First-principles data

monoclinic CuN2I2 (C2/m) by r²SCAN => net magnetic moment 0.00 μB/atom
cubic SnPd3 (Pm-3m) by BEEF-vdW => net magnetic moment 0.00 μB/atom
BaTaCN (P4/nmm) by HSE06 => net magnetic moment 0.00 μB/atom
orthorhombic NiLiGe2 (Cmcm) by PBE => net magnetic moment 0.00 μB/atom
hexagonal CrVB4 (P6/mmm) by r²SCAN => net magnetic moment 0.00 μB/atom
Ca3HgTl (I4mm) by r²SCAN => net magnetic moment 0.00 μB/atom
tetragonal Pb4RhCs2 (I4/mcm) by r²SCAN => net magnetic moment 0.00 μB/atom
trigonal tin thiohypodiphosphate (Sn2P2S6) (P-31c) by r²SCAN+rVV10 => net magnetic moment 0.00 μB/atom
orthorhombic WCr2MnO8 (Immm) by r²SCAN+U => net magnetic moment 0.00 μB/atom
K8Au7 (Pm-3m) by PBE => net magnetic moment 0.00 μB/atom
LiMgP (P4/nmm) by LAK => net magnetic moment 0.00 μB/atom
trigonal AlScMg2Te5 (P3m1) by r²SCAN+rVV10 => net magnetic moment 0.00 μB/atom
CsRh2P2 (I4/mmm) by r²SCAN+rVV10 => net magnetic moment 0.00 μB/atom
monoclinic Y2BrCl5 (Cm) by r²SCAN+rVV10 => net magnetic moment 0.00 μB/atom
orthorhombic GaZnNi4 (Amm2) by r²SCAN => net magnetic moment 0.11 μB/atom
Sr4FeO5 (C2) by r²SCAN+rVV10 => net magnetic moment 0.00 μB/atom
tetragonal PtNiCo2 (I-4) by r²SCAN => net magnetic moment 1.24 μB/atom
tetragonal La4SrAs2Te (I4/mcm) by PBE => net magnetic moment 0.17 μB/atom
hexagonal MnZr5Sb3 (P-62m) by r²SCAN => net magnetic moment 0.00 μB/atom
monoclinic NiN2H6Br2 (Cm) by r²SCAN+rVV10 => net magnetic moment 0.00 μB/atom
Ra2BiTaO6 (Fm-3m) by HSE06 => net magnetic moment 0.00 μB/atom
monoclinic LaPCl (P2_1/c) by r²SCAN+rVV10 => net magnetic moment 0.00 μB/atom
cubic LaKO2 (Fd-3m) by r²SCAN => net magnetic moment 0.00 μB/atom
Mn2Ni4GaSn (R-3m) by r²SCAN => net magnetic moment 1.13 μB/atom